DFT results

1. WMoN (P-421m), spin-orbit: if heavy: Eliashberg theory (on r2SCAN's linear response, with PBEsol's spin-orbit correction) r2SCAN-based isotropic Migdal–Eliashberg critical temperature corrected for spin-orbit interaction where applicable 0.5 K, r2SCAN superconducting critical temperature from the anisotropic Eliashberg equations with any spin–orbit coupling (SOC) correction applied 0.9 K, electron-phonon mass enhancement parameter λ at the r2SCAN level, after any spin-orbit coupling correction 0.42, logarithmic moment ω_log of the Eliashberg spectral function at the r2SCAN level, after any spin-orbit correction 23.3 meV, r2SCAN electronic specific heat coefficient γ, including any spin-orbit correction 3.29 mJ/(mol K²), r2SCAN London penetration depth λ_L in the clean limit, including any SOC correction 48 nm
2. fcc copper: isotropic Eliashberg theory in r2SCAN r2SCAN-based isotropic Migdal–Eliashberg critical temperature corrected for spin-orbit interaction where applicable 0.0 K
3. NaTl-type LiZn (#227), spin-orbit: if heavy: isotropic Eliashberg theory in r2SCAN r2SCAN-based isotropic Migdal–Eliashberg critical temperature corrected for spin-orbit interaction where applicable 0.6 K
4. Ti4VC5 (#12): isotropic Eliashberg theory in r2SCAN r2SCAN-based isotropic Migdal–Eliashberg critical temperature corrected for spin-orbit interaction where applicable 0.7 K
5. Ta3VRe4 (Im-3m), spin-orbit: if heavy: Eliashberg theory (on r2SCAN's linear response, with PBEsol's spin-orbit correction) r2SCAN-based isotropic Migdal–Eliashberg critical temperature corrected for spin-orbit interaction where applicable 0.0 K, r2SCAN superconducting critical temperature from the anisotropic Eliashberg equations with any spin–orbit coupling (SOC) correction applied 0.0 K, electron-phonon mass enhancement parameter λ at the r2SCAN level, after any spin-orbit coupling correction 0.11, logarithmic moment ω_log of the Eliashberg spectral function at the r2SCAN level, after any spin-orbit correction 20.1 meV, r2SCAN electronic specific heat coefficient γ, including any spin-orbit correction 4.13 mJ/(mol K²), electron–phonon coupling constant times mean square phonon energy 58 meV²
6. CaY2Se3 (#164): isotropic Eliashberg theory in r2SCAN r2SCAN-based isotropic Migdal–Eliashberg critical temperature corrected for spin-orbit interaction where applicable 0.9 K
7. Li4SnC4 (#164), spin-orbit: if heavy: Eliashberg theory (on r2SCAN's linear response, with PBEsol's spin-orbit correction) r2SCAN-based isotropic Migdal–Eliashberg critical temperature corrected for spin-orbit interaction where applicable 0.0 K, r2SCAN superconducting critical temperature from the anisotropic Eliashberg equations with any spin–orbit coupling (SOC) correction applied 0.4 K, electron-phonon coupling parameter λ_el-ph 0.33, logarithmic average phonon frequency ω_log 26.1 meV, r2SCAN electronic specific heat coefficient γ, including any spin-orbit correction 4.12 mJ/(mol K²), electron–phonon coupling constant times mean square phonon energy (r2SCAN, including any spin–orbit correction) 2538 meV²
8. Hf2Nb3Cu2 (#139), spin-orbit: if heavy: Eliashberg theory (on r2SCAN's linear response, with PBEsol's spin-orbit correction) r2SCAN-based isotropic Migdal–Eliashberg critical temperature corrected for spin-orbit interaction where applicable 7.0 K, r2SCAN superconducting critical temperature from the anisotropic Eliashberg equations with any spin–orbit coupling (SOC) correction applied 7.7 K, electron-phonon coupling parameter λ_el-ph 0.89, logarithmic moment ω_log of the Eliashberg spectral function at the r2SCAN level, after any spin-orbit correction 13.2 meV, r2SCAN electronic specific heat coefficient γ, including any spin-orbit correction 24.36 mJ/(mol K²), r2SCAN London penetration depth λ_L in the clean limit, including any SOC correction 55 nm